Crystal	Symmetry	System	observed	Method	Remark	Result
NbP2Ta	Pmm2, orthorhombic	(001)-plane biaxial strain: -3%, cell clamped out of plane	-	GGA-PBE	doubtful	density of states N(E) averaged over approximately EF ± 0.2 eV 0.104 states/eV per atom
Mn3Sc3Sn2	P-6m2, hexagonal	-	-	GGA-PBEsol	-	density of states N(E) averaged over approximately EF ± 0.2 eV 0.837 states/eV per atom; spin polarization around the Fermi energy -35.23 %; max. atomic spin moment ms 3.237 μ_B
KLaCd2O4	P4/mmm	+1% uniaxial strain along [100]	-	PBE+D3	-	density of states N(E) averaged over approximately EF ± 0.2 eV 0.086 states/eV per atom
RuMo7	P2/m	-	-	GGA-PBE	-	density of states N(E) averaged over approximately EF ± 0.2 eV 0.918 states/eV per atom
CMoSi	I4mm, tetragonal	-	-	DFT-LDA	-	density of states N(E) averaged over approximately EF ± 0.2 eV 0.410 states/eV per atom; mean Fermi velocity ⟨vF⟩ 4.728 10⁵ m/s
CHf4N2	I4/mmm, tetragonal	-	-	GGA-PBE	-	density of states N(E) averaged over approximately EF ± 0.2 eV 0.469 states/eV per atom
AuAgIn2Sn6	C2	on the lattice of AuCuIn2Sn6	-	GGA-PBEsol	doubtful	density of states N(E) averaged over approximately EF ± 0.2 eV 0.409 states/eV per atom
HfNiRu2Si4	Pm, monoclinic	-	-	r2SCAN meta-GGA	-	density of states N(E) averaged over approximately EF ± 0.2 eV 0.295 states/eV per atom
antiperovskite CMgNi3	-	-	-	GGA-PBE	-	density of states N(E) averaged over approximately EF ± 0.2 eV 0.886 states/eV per atom
AsGeOs6	R-3m, rhombohedral	-	-	GGA-PBEsol	-	density of states N(E) averaged over approximately EF ± 0.2 eV 0.881 states/eV per atom
CuIr	P-6m2, hexagonal	-	-	GGA-PBEsol	-	density of states N(E) averaged over approximately EF ± 0.2 eV 1.187 states/eV per atom; mean Fermi velocity ⟨vF⟩ 3.033 10⁵ m/s; isotropic shear modulus μ (Hill approximation) 95.71 GPa; VRH Young's modulus 256.5 GPa; elastic stiffness constant C11 472.4 GPa; elastic stiffness constant C12 228.4 GPa
In2NSb	R-3m, rhombohedral	-	-	r2SCAN+rVV10	-	density of states N(E) averaged over approximately EF ± 0.2 eV 0.394 states/eV per atom; mean Fermi velocity ⟨vF⟩ 7.243 10⁵ m/s
CrSe2	P-3m1, trigonal	biaxially strained by +1.5% in the (0001) plane	-	r2SCAN meta-GGA	-	density of states N(E) averaged over approximately EF ± 0.2 eV 0.493 states/eV per atom; mean Fermi velocity ⟨vF⟩ 4.770 10⁵ m/s; spin polarization around the Fermi energy 49.87 %; max. atomic spin moment ms 2.872 μ_B
Al4Sr	I4/mmm, tetragonal	biaxially strained by -0.8% in the (100) plane	-	r2SCAN meta-GGA	-	density of states N(E) averaged over approximately EF ± 0.2 eV 0.229 states/eV per atom; strain-induced change in total energy 0.942 meV atom⁻¹; mean biaxial stress (tension positive) -0.894 GPa
HfN4Ti3	Cmmm, orthorhombic	-	-	DFT-LDA	-	density of states N(E) averaged over approximately EF ± 0.2 eV 0.418 states/eV per atom
rock-salt SbSn	-	under uniaxial strain of +2% in the [111] direction, other dimensions fixed	-	optB86b-vdW	doubtful: the k-mesh, or the interpolation on it, may be too coarse	density of states N(E) averaged over approximately EF ± 0.2 eV 0.496 states/eV per atom; mean Fermi velocity ⟨vF⟩ 12.80 10⁵ m/s
C3Ge2Si5	R3m, rhombohedral	-	-	GGA-PBE	-	density of states N(E) averaged over approximately EF ± 0.2 eV 0.178 states/eV per atom
Ca2Pb3Sn3	P-4m2, tetragonal	biaxially strained by +1.5% in the (001) plane	-	GGA-PBEsol	doubtful	density of states N(E) averaged over approximately EF ± 0.2 eV 0.440 states/eV per atom
KZn2	Fd-3m	-	-	r2SCAN meta-GGA	doubtful	density of states N(E) averaged over approximately EF ± 0.2 eV 0.522 states/eV per atom
FeMnNi4Pt2	C2/m, monoclinic	-	-	RPBE	-	density of states N(E) averaged over approximately EF ± 0.2 eV 0.712 states/eV per atom; spin polarization around the Fermi energy -43.68 %; max. atomic spin moment ms 3.477 μ_B
GeSi3Ta2	Amm2, orthorhombic	-	-	PW91	-	density of states N(E) averaged over approximately EF ± 0.2 eV 0.287 states/eV per atom
face-centered cubic Mg	-	-	Mg (P63/mmc): shear modulus 17 GPa (298 K, annealed); Mg (hcp, P63/mmc): Young's modulus 44.8 GPa	DFT-LDA	-	density of states N(E) averaged over approximately EF ± 0.2 eV 0.476 states/eV per atom; mean Fermi velocity ⟨vF⟩ 11.04 10⁵ m/s; isotropic shear modulus μ (Hill approximation) 15.64 GPa; VRH Young's modulus 41.44 GPa; elastic stiffness constant C11 49.31 GPa; elastic stiffness constant C12 34.58 GPa
Ni3PtSi4	Pm, monoclinic	[100], [010] shear strain component = +2.25%	-	GGA-PBE	-	density of states N(E) averaged over approximately EF ± 0.2 eV 0.307 states/eV per atom; strain-induced change in total energy 2.203 meV atom⁻¹; shear stress τ 2.387 GPa
NbSe2	-	nanosheet, uniaxial strain εyy = +2.4%, y in-plane and ⊥ shortest lattice vector	-	rSCAN	-	density of states N(E) averaged over approximately EF ± 0.2 eV 0.869 states/eV per atom